{"compound": "Cu2GaTlS4 (copper gallium thallium sulfide)", "space_group": "I-42m", "method": "MACE-MPA-0 (machine-learned potential)", "lowest optical phonon frequency at Γ (imaginary shown as negative) [cm⁻¹]": 62.20}